DFT results

Compound; Space group; Theory; Result
TaMn4Ru; #216; r²SCAN; "field gradient Vzz (Ta) -10.1 ×10²¹ V/m²; field gradient's asymmetry (Ta) 0.55; quadrupole coupling size (Ta) 773 MHz; highest NQR line (Ta) 161 MHz; field gradient Vzz (Mn) -4.57 ×10²¹ V/m²; field gradient's asymmetry (Mn) 0.11"
Ta3Nb2; I4/mmm; r²SCAN; "reflectance (450 nm) 47 %; reflectance (550 nm) 42 %; reflectance (633 nm) 49 %; reflectance (650 nm) 53 %"
C2H8N2O7V2Zn2; #4; r2SCAN+U+rVV10; "mean Bader charge (N) -1.17 e; mean Bader charge (H) 0.24 e; mean Bader charge (Zn) 1.36 e; mean Bader charge (V) 2.28 e; mean Bader charge (C) 0.33 e; mean Bader charge (O) -1.08 e"
Y2Ni3RhAs4; #115; r²SCAN; "states at the Fermi level per eV per atom of its element (Y 4d) 0.31; states at the Fermi level per eV per atom of its element (Ni 3d) 0.46; states at the Fermi level per eV per atom of its element (Rh 4d) 1.00; states at the Fermi level per eV per atom of its element (As 4s) 0.026; states at the Fermi level per eV per atom of its element (As 4p) 0.22"